Calculated properties

Compound & System & Method & Remark & Thermochemical threshold at 0 K [eV] \\
\hline
gas-phase negative ion formation via e⁻ + FeOBr → FeO + Br⁻ & - & ωB97M-V//ωB97X-D3(BJ) & not checked against measurements; the double hybrid and the other functionals disagree & 0.07 \\
the gas-phase dissociative electron attachment e⁻ + Ir(CO)3(NO) → Ir(CO)2(NO)⁻ + CO & - & PBE0-D3(BJ)//ωB97X-D3(BJ) & not checked against measurements & -0.78 \\
gas-phase dissociative electron attachment e⁻ + GeMe3(OAc) → GeMe2(OAc) + CH3⁻ & - & B2GP-PLYP-D3(BJ)//ωB97X-D3(BJ) & not checked against measurements & 3.50 \\
gas-phase dissociative electron attachment e⁻ + C6H5F → Ph⁻ + F & parent molecule: fluorobenzene & CCSD(T)//ωB97X-D3(BJ) & not checked against measurements & 4.29 \\
gas-phase ion-pair process e⁻ + ZnH(SiH$_3$) → ZnH⁺ + SiH$_3$⁻ + e⁻ & - & PBE0-D3(BJ)//ωB97X-D3(BJ) & not checked against measurements & 9.46 \\
gas-phase electron-impact dissociative ionization e + RuHF2 → RuF2⁺ + H + 2e & - & PBE0-D3(BJ)//ωB97X-D3(BJ) & not checked against measurements & 12.58 \\
gas-phase dissociative ionization e⁻ + SiF3(Me-amd) → SiF2(Me-amd)⁺ + F + 2 e⁻ & Me-amd: N,N'-dimethylacetamidinato & B2GP-PLYP-D3(BJ)//ωB97X-D3(BJ) & not checked against measurements & 11.64 \\
gas-phase dissociative electron attachment e⁻ + CpH → C5H5⁻ (SMILES [C]1=CCC=C1) + H & parent molecule: cyclopentadiene & ωB97M-V//ωB97X-D3(BJ) & not checked against measurements & 3.81 \\
gas-phase dissociative electron attachment e⁻ + FeCpH(CO) → FeCp(CO) + H⁻ & - & ωB97M-V//ωB97X-D3(BJ) & not checked against measurements & 1.53 \\
the gas-phase dissociative ionization e⁻ + SbH2(iPr) → SbH2⁺ + iPr + 2 e⁻ & - & B2GP-PLYP-D3(BJ)//ωB97X-D3(BJ) & not checked against measurements & 10.70 \\
dissociative electron attachment to gas-phase RuOF$_4$ yielding RuOF$_3$⁻ + F & - & r2SCAN-D4//ωB97X-D3(BJ) & not checked against measurements; a ground state's spin is unsure & 0.30 \\
the gas-phase dissociative ionization e⁻ + Al(NMe2)3 → Al(NMe2)2 + NMe2⁺ + 2 e⁻ & - & ωB97M-V//ωB97X-D3(BJ) & not checked against measurements; a ground state's spin is unsure; the ion is taken intact, though it has a lower isomer & 12.90 \\
the gas-phase dissociative electron attachment e⁻ + W(O)Me → WO + CH3⁻ & - & CCSD(T)//ωB97X-D3(BJ) & not checked against measurements; a ground state's spin is unsure & 2.48 \\
the gas-phase dissociative electron attachment e⁻ + GeCl2I2 → GeCl2I⁻ + I & - & B2GP-PLYP-D3(BJ)//ωB97X-D3(BJ) & not checked against measurements & -1.30 \\
the gas-phase dissociative electron attachment e⁻ + Co(SiH3)(CO)2 → Co(CO)2⁻ + SiH3 & - & r2SCAN-D4//ωB97X-D3(BJ) & not checked against measurements; a ground state's spin is unsure & 0.76 \\
gas-phase DEA channel Si(OH)$_4$ + e⁻ → Si(OH)$_3$ + OH⁻ & - & PBE0-D3(BJ)//ωB97X-D3(BJ) & not checked against measurements & 4.04 \\